DFT results

- ordered Sr₂Zn₀.₅Cd₀.₅Bi₂ (space group Cm): r2SCAN+D3(BJ)-ATM+SOC energy of mixing from Sr2CdBi2 and Sr2ZnBi2 in the Cmc21 structure 2.457 meV/atom